Calculations on Ni$_{2}$ZnGe$_{3}$ [P-4m2] with DFT-r2SCAN yield a modulus of rigidity of 41 GPa and a Young's modulus of 112 GPa. Calculations on La$_{15}$MoO$_{16}$Se$_{4}$S$_{8}$ [Pmm2] with DFT-r2SCAN yield a modulus of rigidity of 34 GPa and a Young's modulus of 89 GPa. With r2SCAN+rVV10, we obtain for K$_{2}$PbSnBr$_{2}$Cl$_{4}$ [P2$_{1}$/c] a modulus of rigidity of 7 GPa and a Young's modulus of 18 GPa. With DFT-r2SCAN, we obtain for Mg$_{4}$Al$_{6}$O$_{12}$S [I-43m] a modulus of rigidity of 44 GPa and a Young's modulus of 117 GPa. With r2SCAN+rVV10, we obtain for SrSn3Sb4 [Pnma] a modulus of rigidity of 22 GPa and a Young's modulus of 55 GPa. With DFT-r2SCAN, we obtain for LiIrCuZn$_{3}$ [P3m1] a modulus of rigidity of 41 GPa and a Young's modulus of 110 GPa. Calculations on 2H-NbSe2 [P63/mmc] with r2SCAN+rVV10 yield a modulus of rigidity of 25 GPa and a Young's modulus of 63 GPa. Calculations on AmSiO$_{4}$ [I4$_{1}$/amd] with DFT-r2SCAN yield a modulus of rigidity of 61 GPa and a Young's modulus of 162 GPa. With DFT-r2SCAN, we obtain for Sr2BiFeSb2O12 [P312] a modulus of rigidity of 42 GPa and a Young's modulus of 110 GPa. With DFT-r2SCAN, we obtain for AlV$_{2}$O$_{4}$ [Fd-3m] a modulus of rigidity of 93 GPa and a Young's modulus of 245 GPa. Calculations on SrAl2ThO6 [I4/mmm] with DFT-r2SCAN yield a modulus of rigidity of 132 GPa and a Young's modulus of 323 GPa. Calculations on Pt$_{3}$PbSn$_{5}$ [Imm2] with DFT-r2SCAN yield a modulus of rigidity of 26 GPa and a Young's modulus of 71 GPa.